Q: What does LAK on r2SCAN geometries give for a Ga atom (bonded to 4 O; 3.51 Å from the defect) at an O vacancy (charge +2; the missing O was bonded to 2 In and 2 Zn; nearest metals In at 2.2 Å, In at 2.4 Å, Zn at 2.7 Å, Zn at 2.9 Å and Zn at 3.1 Å) in amorphous InGaZnO4 (cooled at 270 K/ps) (remark: such values missed their lab check; a learned potential made the glass; the sign means little, as η is near 1)?
A: The gallium-71 quadrupolar coupling C_Q is 12.4 MHz.